Simulation summary

| Compound | Space group | Theory | Refractive index | Birefringence |
|---|---|---|---|---|
| Ga2TeS2 | I41md | r2SCAN, of the electrons alone, at long wavelengths | 2.415 | 0.083 |